Calculations on a recoiling W atom in WSe₂ (2H polytype, coordinated by 6 Se, 150-atom supercell, T = 0 K, r2SCAN+rVV10 lattice parameters, recoil direction about 3° from [0001] and 48° from the direction to a bonded neighbor, impact parameter 0.2 Å with the Se atom 4.9 Å ahead, single trajectory at a recoil energy of 17.2 eV) with PBEsol on r2SCAN geometries (remark: not checked against measurements) yield a trajectory's peak potential energy above that of the defect-free crystal of 13.27 eV.